DFT-PBEsol run on InGa2Al2Sb5 [Imm2, #44], (100)-plane biaxial strain: +2%, cell clamped out of plane finished: mean nearest-neighbor separation = 2.710 Å, shortest Sb–neighbor distance in the first coordination shell = 2.685 Å, distance from antimony to the furthest atom in its first coordination sphere = 2.829 Å
DFT-PBEsol run on AlPS4, 2D sheet finished: mean nearest-neighbor separation = 2.109 Å, z_max − z_min of the atomic positions = 3.660 Å, unit-cell edge length a = 7.252 Å, cell length b = 10.86 Å, mean distance d_avg of the 6 nearest atoms from the Al site = 2.429 Å
DFT-PBEsol run on GaAlPSb [Pmm2], +2.25% shear strain between [010] and [001] finished: mean nearest-neighbor separation = 2.455 Å, shortest Sb–neighbor distance in the first coordination shell = 2.585 Å, distance from antimony to the furthest atom in its first coordination sphere = 2.616 Å
DFT-PBE run on TiO2 [P21/c, #14], in the unit cell of HfO2 finished: mean nearest-neighbor separation = 1.859 Å, mean distance d_avg of the 7 nearest atoms from the Ti site = 2.189 Å
DFT-r2SCAN run on Sn3S2Se [P-3m1, #164], in the unit cell of Cd3S2Se finished: mean nearest-neighbor separation = 2.752 Å, mean distance d_avg of the 6 nearest atoms from the Sn site = 2.766 Å
DFT-PBEsol run on Ni6TaGeSi [P-6, #174], in the unit cell of Pt6TaGeSi finished: mean nearest-neighbor separation = 2.506 Å, mean radius of the first coordination shell around the nickel site = 2.777 Å
DFT-PBE run on HfTa2Si3C6 [P3m1], on the lattice of Ta2VSi3C6 finished: mean nearest-neighbor separation = 1.932 Å, mean distance d_avg of the 4 nearest atoms from the Hf site = 2.087 Å
PBE+D3(BJ) run on SnSeS [P1], +1% biaxial strain in the (001) plane, other dimensions held finished: mean nearest-neighbor separation = 2.637 Å, shortest Se–neighbor distance in the first coordination shell = 2.710 Å, distance from selenium to the furthest atom in its first coordination sphere = 2.748 Å
DFT-PBEsol run on BiSbSeTe2, 2D sheet, +1% in-plane biaxial strain finished: mean nearest-neighbor separation = 3.001 Å, z_max − z_min of the atomic positions = 7.039 Å, shortest Bi–neighbor distance in the first coordination shell = 3.025 Å, distance from bismuth to the furthest atom in its first coordination sphere = 3.067 Å
DFT-PBEsol run on BiIn3O6 [R3, #146], (0001)-plane biaxial strain: +2%, cell clamped out of plane finished: mean nearest-neighbor separation = 2.191 Å, shortest In–neighbor distance in the first coordination shell = 2.147 Å, distance from indium to the furthest atom in its first coordination sphere = 2.304 Å
DFT-PBEsol run on TaNbC2 [P3m1, #156], in the unit cell of TaNbN2 finished: mean nearest-neighbor separation = 2.037 Å, mean distance d_avg of the 4 nearest atoms from the C site = 2.047 Å
DFT-PBEsol run on Cu3Ga3Se2STe3, 2D sheet finished: mean nearest-neighbor separation = 2.421 Å, z_max − z_min of the atomic positions = 5.543 Å, unit-cell edge length a = 6.352 Å, mean distance d_avg of the 4 nearest atoms from the Cu site = 2.482 Å
DFT-PBEsol run on In2GaAlO6 [P-6m2, #187], (0001)-plane biaxial strain: +3.6%, cell clamped out of plane finished: mean nearest-neighbor separation = 2.003 Å, shortest In–neighbor distance in the first coordination shell = 2.234 Å, distance from indium to the furthest atom in its first coordination sphere = 2.235 Å
DFT-PBEsol run on Ge2P2Te, 2D sheet, -1.2% in-plane biaxial strain finished: mean nearest-neighbor separation = 2.411 Å, z_max − z_min of the atomic positions = 7.708 Å, shortest Te–neighbor distance in the first coordination shell = 2.774 Å, distance from tellurium to the furthest atom in its first coordination sphere = 2.774 Å
DFT-r2SCAN run on Nb2W3C2N3 [P-6m2], +2% biaxial strain in the (0001) plane, other dimensions held finished: mean nearest-neighbor separation = 2.207 Å, shortest N–neighbor distance in the first coordination shell = 2.203 Å, distance from nitrogen to the furthest atom in its first coordination sphere = 2.270 Å
DFT-PBEsol run on InAl2As3 [P3m1, #156], in the unit cell of InAl2Sb3 finished: mean nearest-neighbor separation = 2.669 Å, mean distance d_avg of the 4 nearest atoms from the As site = 2.722 Å